{"compound": "Mg2IrAu", "space_group": "Fm-3m, no. 225", "method": "r2SCAN meta-GGA", "plasma frequency ω_p [eV]": 6.56, "√⟨v_F²⟩ [×10⁵ m/s]": 8.03, "λ × ρ_0 [×10⁻¹⁶ Ω m²]": 10.2}
{"compound": "Li2SrNpF8", "space_group": "C2, no. 5", "method": "r²SCAN+U", "ΔH_f [eV/atom]": -3.79}
{"compound": "RbDySnCl6", "space_group": "P312, no. 149", "method": "r²SCAN+rVV10 shifted to the HSE06 gap", "remark": "4f levels left out", "direct absorption edge (α = 1 μm⁻¹) [eV]": 4.84, "calculated E_onset − E_g [eV]": 0.05, "direct absorption edge (α = 10 μm⁻¹) [eV]": 4.91, "absorption coefficient at 589 nm from direct transitions [per μm]": 0.00, "ideal solar cell efficiency for a 0.5 μm thick absorber with direct absorption only [%]": 0.0}
{"compound": "TiVMo4", "space_group": "C2/m, no. 12", "method": "r2SCAN meta-GGA", "per-atom electron population of the occupied Ti(3d) states": 2.8, "barycentre of the filled part of the Ti 3d band referenced to the Fermi energy [eV]": -1.61, "per-atom electron population of the occupied V(3d) states": 3.8, "barycentre of the filled part of the V 3d band referenced to the Fermi energy [eV]": -1.63, "per-atom electron population of the occupied Mo(4d) states": 5.3, "barycentre of the filled part of the Mo 4d band referenced to the Fermi energy [eV]": -2.23}
{"compound": "Cs2ReI4Cl2", "space_group": "C2/m, no. 12", "method": "r²SCAN+rVV10", "per-atom electron population of the occupied Cs(5p) states": 6.0, "band center ε_5p − E_VBM of occupied Cs states [eV]": -7.37, "per-atom electron population of the occupied Re(5d) states": 5.3, "band center ε_5d − E_VBM of occupied Re states [eV]": -2.73, "per-atom electron population of the occupied I(5p) states": 5.4, "band center ε_5p − E_VBM of occupied I states [eV]": -1.64}
{"compound": "Y2Al3Sn", "space_group": "Pmm2, no. 25", "method": "r2SCAN meta-GGA", "plasma frequency ω_p [eV]": 3.76, "√⟨v_F²⟩ [×10⁵ m/s]": 5.59, "λ × ρ_0 [×10⁻¹⁶ Ω m²]": 21.1, "smallest principal plasma frequency [eV]": 3.10, "ω_p,max [eV]": 4.22, "best-axis ρλ [×10⁻¹⁶ Ω m²]": 17.2}
{"compound": "Sr3GaIrO7", "space_group": "Cm, no. 8", "method": "r2SCAN meta-GGA", "Bader volume averaged over Sr sites [Å3]": 16.2, "Bader volume averaged over Ga sites [Å3]": 7.1, "Bader volume averaged over Ir sites [Å3]": 11.0, "Bader volume averaged over O sites [Å3]": 13.1}
{"compound": "CePd2Ge", "space_group": "Pnma, no. 62", "method": "r2SCAN meta-GGA", "abs(C_Q) for Ge [MHz]": 23.7, "highest NQR transition frequency for Ge [MHz]": 3.61}
{"compound": "CsAgTc2O8", "space_group": "C2/m, no. 12", "method": "r2SCAN meta-GGA", "energy separation between the two highest valence bands [eV]": 0.45}
{"compound": "CaAu4As", "space_group": "F-43m, no. 216", "method": "r2SCAN meta-GGA", "ΔH_f [eV/atom]": -0.33}
{"compound": "CuAu3Ga2", "space_group": "Pmmn, no. 59", "method": "r2SCAN meta-GGA", "d_NN(Au–Ga) [angstrom]": 2.56, "d_NN(Cu–Au) [angstrom]": 2.65}
{"compound": "Ag7ZnAl4", "space_group": "C2/m, no. 12", "method": "r2SCAN meta-GGA", "ε_1 at 633 nm": -11, "ε″(633 nm)": 19}
{"compound": "WNi6Sb", "space_group": "Pmm2, no. 25", "method": "r2SCAN meta-GGA", "remark": "metallic, and in good metals electrons carry most of the heat", "bulk/shear modulus ratio": 2.81, "longitudinal wave speed c_L [km/s]": 5.41, "transverse speed of sound [km/s]": 2.66, "average speed of sound [km/s]": 2.99, "Debye temperature T_D [K]": 388, "amorphous limit of the lattice thermal conductivity [W m-1 K-1]": 1.1}
{"compound": "Rb3Bi2InS6", "space_group": "C2/m", "method": "r²SCAN+rVV10", "volume per atom [Å^3/atom]": 27.3}
{"compound": "C30H36N2O2", "space_group": "P-1, no. 2", "method": "r²SCAN+rVV10", "main component V_zz of the EFG tensor at O [×10²¹ V/m²]": -15.3, "oxygen electric field gradient (EFG) asymmetry parameter": 0.31, "abs(C_Q) for O [MHz]": 9.47, "highest NQR transition frequency for O [MHz]": 2.79, "main component V_zz of the EFG tensor at N [×10²¹ V/m²]": -6.95, "nitrogen electric field gradient (EFG) asymmetry parameter": 0.29}
{"compound": "U3Fe2Ge7", "space_group": "Cmmm", "method": "r2SCAN meta-GGA", "per-atom electron population of the occupied U(6d) states": 2.8, "barycentre of the filled part of the U 6d band referenced to the Fermi energy [eV]": -3.43, "per-atom electron population of the occupied U(5f) states": 3.0, "barycentre of the filled part of the U 5f band referenced to the Fermi energy [eV]": -0.67, "per-atom electron population of the occupied Fe(3d) states": 6.9, "barycentre of the filled part of the Fe 3d band referenced to the Fermi energy [eV]": -2.19}
{"compound": "SrCu3", "space_group": "P6_3/mmc, no. 194", "method": "r2SCAN meta-GGA", "spectral reflectance R(λ) at 450 nm [%]": 50, "spectral reflectance R(λ) at 550 nm [%]": 56, "spectral reflectance R(λ) at 633 nm [%]": 63, "spectral reflectance R(λ) at 650 nm [%]": 64}
{"compound": "Ta5Ru6Cu", "space_group": "Immm, no. 71", "method": "r2SCAN meta-GGA", "ΔH_f [eV/atom]": -0.38}
{"compound": "PbMgGeCl6", "space_group": "P-31c", "method": "r²SCAN+rVV10", "germanium electric field gradient (EFG) asymmetry parameter": 0.00, "abs(C_Q) for Ge [MHz]": 3.74, "highest NQR transition frequency for Ge [MHz]": 0.623, "main component V_zz of the EFG tensor at Cl [×10²¹ V/m²]": -8.23, "chlorine electric field gradient (EFG) asymmetry parameter": 0.56, "abs(C_Q) for Cl [MHz]": 16.3}
{"compound": "Sr2CrWO6", "space_group": "P2_1/c, no. 14", "method": "r²SCAN+U", "electron effective mass m* [m_e]": 0.70}
{"compound": "Na3AsS4", "space_group": "P-421c", "method": "r²SCAN + SOC", "VB spin splitting [meV]": 0.00, "spin splitting of the conduction band [meV]": 0.00}
{"compound": "LiTiVSe4", "space_group": "Cm", "method": "r2SCAN meta-GGA", "site-projected magnetic moment of Ti [Bohr magnetons]": 0.17, "site-projected magnetic moment of V [Bohr magnetons]": 1.77}
{"compound": "Ba3HfRu2O9", "space_group": "P6_3/mmc, no. 194", "method": "r2SCAN meta-GGA", "per-atom electron population of the occupied O(2p) states": 5.0, "barycentre of the filled part of the O 2p band referenced to the Fermi energy [eV]": -3.96}
{"compound": "LiCa2CoH6", "space_group": "Fm-3m, no. 225", "method": "r2SCAN meta-GGA", "ΔE to next VB (same spin) [eV]": 0.05}